Calculations on a surface Hf atom (bonded to 6 O, and to O of the adsorbate; 1.9 Å below the adsorbate-free surface's top heavy atom) beside the adsorbed product of the step O-H* + AlMe2(OiPr) → O-AlMe(OiPr)* + CH4 on hydroxylated m-HfO₂(-111) surface with terminal OH, bridging OH and H₂O coverages of 2.3, 2.3 and 2.3 nm⁻² (at a coverage of 0.76/nm²) with r²SCAN+rVV10 (remark: the product may have lower forms) yield a shortest bond length Hf-O of 2.06 Å, a longest bond length Hf-O of 2.22 Å and a bond length Hf-O (to the adsorbate) of 2.29 Å.